DFT results

PBEsol predicts that Ga4B3N6P in R3m has a hole eff. mass (directional harmonic avg.) of 0.398 m_0. r2SCAN gives MnCo4Pd4 in I4/mmm (on the lattice of MnCo4Ni4) a N(E) within ~0.2 eV of EF of 0.658 states/eV per atom, a degree of spin polarisation around EF of -50.15 %, a modulus of rigidity (Hill average) of 128.5 GPa, a Young's modulus E in the Hill approximation of 349.6 GPa, an elastic constant C11 of 671.4 GPa and an elastic constant C12 of 225.8 GPa. SevenNet-l3i5 (machine-learned potential) gives Ir2PtCu in P4/mmm an elastic constant C44 of 128.7 GPa, a Poisson's ratio νH in the Hill approximation of 0.357, a polycrystalline longitudinal sound velocity of 4.438 km s⁻¹, a transverse wave speed cT in a polycrystalline solid of 2.093 km s⁻¹ and an elastic Debye temperature θD of 290.3 K. r2SCAN gives Cs3MoO3F3 in R3 a CBM effective mass of 3.29 m_0. LDA gives LaYNi4Ga2 in P-6m2 a cell volume per atom of 16.2 Å³/atom. r2SCAN predicts that Sc5Ga4 in C2/m has an average distance from the Ga site to its 12 nearest neighbors of 3.063 Å. PBEsol predicts that Mg2AgO6I in R3 has a cell volume per atom of 11.2 Å³/atom. SevenNet-l3i5 (machine-learned potential) gives V2Os in P-3m1 a frequency of the lowest Γ-point optical mode (negative values denote imaginary frequencies) of 56.81 cm⁻¹. r²SCAN-L gives L10 FeNi in P4/mmm (+2.4% uniaxial strain along [001]) a net magnetization of 1.65 Bohr magnetons per atom. In experiments on unstrained Fe0.5Ni0.5 (alloy, Fm-3m), the saturation moment per atom is 1.56 μB (single crystal, 300 K, disordered, volume magnetization). PBEsol gives Cu5Zn2Ga in I4/mmm a N(E) within ~0.2 eV of EF of 0.281 states/eV per atom. PET-OMat-S (machine-learned potential) gives Mn6CN2 in P-31m an elastic constant C44 of 106.5 GPa, a Poisson's ratio νH in the Hill approximation of 0.233, a polycrystalline longitudinal sound velocity of 6.007 km s⁻¹, a transverse wave speed cT in a polycrystalline solid of 3.546 km s⁻¹ and an elastic Debye temperature θD of 546.6 K. r2SCAN gives B6P3NSb2 in P3m1 a formation energy of 0.15 eV per atom. rVV10 predicts that GeH3BCl5PSi in P21/m (under an applied pressure of 1 GPa) has a CBM effective mass of 1.81 m_0. SevenNet-0 (machine-learned potential) predicts that Ga6N4PAs in P3m1 (remark: doubtful: it relaxed to a cell whose proportions differ from the given one's by over 8%) has a frequency of the lowest Γ-point optical mode (negative values denote imaginary frequencies) of 39.98 cm⁻¹. PBEsol gives Ba3CaHf2O8 in P-3m1 (remark: doubtful) a hole eff. mass (directional harmonic avg.) of 1.690 m_0. rev-vdW-DF2 predicts that Mo3S5Se in R3 (remark: doubtful: this method may have relaxed the cell to another structure than the given one) has a hole eff. mass (directional harmonic avg.) of 0.786 m_0.